Computed values

With DFT (PBEsol), we obtain for S substituting for Co at the Σ9 (221)[1-10] symmetric tilt grain boundary in fluorite CoSi2 (areal solute density 1/1.27 nm⁻²) (remark: not checked against measurements) an E_seg at the most stable segregation site, relative to a substitutional site in bulk CoSi2 (negative if bound) of -0.03 eV.